Calculated properties

1. In₂AlP₂Sb (P3m1), selenium substituting for phosphorus (next to 1 Al and 3 In), 1 out of 8: GGA-PBEsol density of states within about 0.4 eV of the Fermi level 0.183 states/eV per atom
2. CoNi3Si8 (Cmmm), neutral N interstitial, 24-atom cell: WC density of states within about 0.4 eV of the Fermi level 0.198 states/eV per atom
3. Sn₃Ge₅ (R3): SCAN density of states within about 0.4 eV of the Fermi level 0.317 states/eV per atom
4. Si4Ge3C (P-43m), neutral O interstitial, 32-atom cell: PW91 density of states within about 0.4 eV of the Fermi level 0.055 states/eV per atom
5. MgY (P6̄m2), neutral yttrium vacancy defect (next to 3 Mg and 9 Y), 24 atoms/cell: r²SCAN density of states within about 0.4 eV of the Fermi level 0.946 states/eV per atom
6. face-centered cubic Au: GGA-PBE (remark: doubtful) density of states within about 0.4 eV of the Fermi level 0.277 states/eV per atom
7. A15 Nb₃Ge, aluminum substituting for germanium, 1 out of 8: r²SCAN (remark: doubtful) density of states within about 0.4 eV of the Fermi level 1.007 states/eV per atom
8. Nb₂AlC MAX phase: GGA-PBEsol density of states within about 0.4 eV of the Fermi level 0.362 states/eV per atom
9. YAlSi (Cmcm), neutral yttrium antisite on the aluminum site, 36 atoms/cell: GGA-PBEsol density of states within about 0.4 eV of the Fermi level 0.373 states/eV per atom
10. Ti2TaAl5 (P4/mmm), neutral Ta-on-Ti antisite (next to 12 Al), 32-atom cell: GGA-PBEsol density of states within about 0.4 eV of the Fermi level 0.503 states/eV per atom
11. HfTa₂C₃ (P3̄m1): GGA-PBE density of states within about 0.4 eV of the Fermi level 0.275 states/eV per atom
12. PdNiGeSi (Pmc2₁): GGA-PBEsol density of states within about 0.4 eV of the Fermi level 0.287 states/eV per atom
13. Zr₃CN₂ (P6₃22): GGA-PBE density of states within about 0.4 eV of the Fermi level 0.307 states/eV per atom
14. WAs (P6₃mc), (101̄0) facet, slab thickness = 7.9 Å: r2SCAN+rVV10 (remark: doubtful) density of states within about 0.4 eV of the Fermi level 0.774 states/eV per atom
15. Si₇C₃Ge₄ (R3m), neutral carbon vacancy defect (site 2 of 3), 42 atoms/cell: GGA-PBEsol (remark: doubtful) density of states within about 0.4 eV of the Fermi level 0.258 states/eV per atom
16. 2H-LaBr₂, scandium substituting for lanthanum, 1 out of 8: r2SCAN+rVV10 (remark: doubtful) density of states within about 0.4 eV of the Fermi level 0.842 states/eV per atom
17. Ga3PAsSb (P3m1), Bi substituting for Sb, 1 in 4: PBE+D3(BJ) density of states within about 0.4 eV of the Fermi level 0.061 states/eV per atom
18. cubic Laves phase Mg₂Pr, neutral magnesium antisite on the praseodymium site, 24 atoms/cell: GGA-PBE (remark: doubtful) density of states within about 0.4 eV of the Fermi level 2.217 states/eV per atom, spin polarisation near the Fermi level 63.59 %, net spin moment of the cell 18.91 μB
19. CuO (P4₂/mmc), silver substituting for copper, 6.25% Ag-doped: LDA (remark: doubtful: the average over energy may be far from the value at the Fermi level itself, and can even change the other way) density of states within about 0.4 eV of the Fermi level 0.563 states/eV per atom
20. CuTe, neutral tellurium antisite on the copper site in a sheet, 32 atoms/cell: GGA-PBEsol density of states within about 0.4 eV of the Fermi level 0.418 states/eV per atom
21. Hf₄Ti₃IrSi₈ (Pm): r2SCAN+rVV10 density of states within about 0.4 eV of the Fermi level 0.415 states/eV per atom
22. LiCu3 (I4/mmm), neutral Li-on-Cu antisite (site 1 of 2), 32-atom cell: GGA-PBEsol (remark: doubtful) density of states within about 0.4 eV of the Fermi level 0.312 states/eV per atom
23. TiMoS₃Se (P3m1), neutral sulfur antisite on the molybdenum site, 24 atoms/cell: GFN1-xTB (tight binding) (remark: doubtful: it relaxed to a cell whose proportions differ from the given one's by over 8%) density of states within about 0.4 eV of the Fermi level 0.601 states/eV per atom
24. ZrTiSe₄ (P2/m), bismuth substituting for zirconium, doped at 1 in 4, biaxially strained by +2.4% in the (100) plane: PBE+D3(BJ) density of states within about 0.4 eV of the Fermi level 0.221 states/eV per atom